At the r2SCAN meta-GGA level, the Zr3Ga2/Si(001) metal-semiconductor junction shows an interface energy E_int of -0.43 J/m^2.
At the r2SCAN meta-GGA level, the Zr2Ga/AlGaN2(10-10) metal-semiconductor junction shows an interface energy E_int of -0.33 J/m^2.
At the r2SCAN meta-GGA level, the TaRu/GaP(001) metal-semiconductor junction shows an interface energy E_int of 0.75 J/m^2.
At the r2SCAN meta-GGA level, TiAl on SiGe(110) shows an interface energy E_int of 0.25 J/m^2.
According to r2SCAN meta-GGA, the Ti3Au/Ga2AsSb(001) metal-semiconductor junction has an interface energy E_int of -0.14 J/m^2.
According to r2SCAN meta-GGA, the TiN/β-Ga2O3(001) metal-semiconductor junction has an interface energy E_int of 0.95 J/m^2.
At the r2SCAN meta-GGA level, the NiSi2/Si(110) metal-semiconductor junction, with Li segregated at the interface shows an interface energy E_int of 0.53 J/m^2.
According to r2SCAN meta-GGA, the ErAu/β-Ga2O3(001) metal-semiconductor junction has an interface energy E_int of -3.54 J/m^2.
According to r2SCAN meta-GGA, the TaSn2/GaAs(001) metal-semiconductor junction has an interface energy E_int of 0.84 J/m^2.
According to r2SCAN meta-GGA, the ScRe2/O-terminated diamond(001) metal-semiconductor junction has an interface energy E_int of -4.25 J/m^2.
According to r2SCAN meta-GGA, the PdSi/Si(110) metal-semiconductor junction, with S segregated at the interface has an interface energy E_int of 0.72 J/m^2.
According to r2SCAN meta-GGA, the PdSi/InP(110) metal-semiconductor junction has an interface energy E_int of 0.75 J/m^2.
According to r2SCAN meta-GGA, the Er3Si5/Si(001) metal-semiconductor junction, with La segregated at the interface has an interface energy E_int of 0.48 J/m^2.
According to r2SCAN meta-GGA, the Cu/CdZnTe2(110) metal-semiconductor junction has an interface energy E_int of 0.97 J/m^2.
At the r2SCAN meta-GGA level, the LaSi2/InP(110) metal-semiconductor junction shows an interface energy E_int of -0.52 J/m^2.
At the r2SCAN meta-GGA level, the NiZn/GaN(10-10) metal-semiconductor junction shows an interface energy E_int of 1.69 J/m^2.
According to r2SCAN meta-GGA, the OsB2/ZnO(10-10) metal-semiconductor junction has an interface energy E_int of 1.68 J/m^2.
At the r2SCAN meta-GGA level, the RhO2/ZnO(0001) metal-semiconductor junction shows an interface energy E_int of 1.61 J/m^2.
According to r2SCAN meta-GGA, the V/6H-SiC(0001) metal-semiconductor junction has an interface energy E_int of 0.70 J/m^2.
At the r2SCAN meta-GGA level, the IrSi/AlGaAs2(001) metal-semiconductor junction shows an interface energy E_int of 1.47 J/m^2.
At the r2SCAN meta-GGA level, the PtGa2/α-Ga2O3(0001) metal-semiconductor junction shows an interface energy E_int of 1.24 J/m^2.
At the r2SCAN meta-GGA level, the PdCu3/AlGaN2(10-10) metal-semiconductor junction shows an interface energy E_int of 1.98 J/m^2.
According to r2SCAN meta-GGA, the Zn/BeTe(110) metal-semiconductor junction has an interface energy E_int of 0.45 J/m^2.
According to r2SCAN meta-GGA, the Na/β-Ga2O3(100) metal-semiconductor junction has an interface energy E_int of -2.01 J/m^2.
At the r2SCAN meta-GGA level, ScAg on 3C-SiC(001) shows an interface energy E_int of 1.15 J/m^2.
According to r2SCAN meta-GGA, the RhGe/InGaAs2(001) metal-semiconductor junction has an interface energy E_int of 0.95 J/m^2.
According to r2SCAN meta-GGA, the YB12/O-terminated diamond(111) metal-semiconductor junction has an interface energy E_int of -4.48 J/m^2.
At the r2SCAN meta-GGA level, the PdIn/BAs(001) metal-semiconductor junction shows an interface energy E_int of 0.29 J/m^2.
At the r2SCAN meta-GGA level, the NiBi2/6H-SiC(0001) metal-semiconductor junction shows an interface energy E_int of 1.08 J/m^2.
According to r2SCAN meta-GGA, the Mo2B/InAlP2(001) metal-semiconductor junction has an interface energy E_int of 0.60 J/m^2.
According to r2SCAN meta-GGA, the Sc/InAlAs2(110) metal-semiconductor junction has an interface energy E_int of -2.48 J/m^2.
According to r2SCAN meta-GGA, the Ba/β-Ga2O3(001) metal-semiconductor junction has an interface energy E_int of -3.16 J/m^2.